Calculated properties

When the band of the Si-O stretch of OH bonded to Si (mixed with the bend of OH bonded to Si; motion of the slab's own bonds; the lower in wavenumber of 2 such; one mode per cell) at the reacting site before the step Ga-O-H* + HfCl4 → Ga-O-HfCl3* + HCl (earlier: GaMe3 binds at O-H and loses Me as CH4, then H2O replaces the grafted group's Me with OH, releasing CH4 (twice)) on α-cristobalite SiO<sub>2</sub>(101) slab bearing 4.9 single silanols (≡Si-OH) per square nanometer of surface (1.6 nm² cell) is calculated with DFT (PBEsol) (remark: not checked against measurements; another conformer than in r2SCAN+rVV10; rough, from few k-points), the infrared intensity (per cell, summed over both in-plane directions) is 250 km/mol.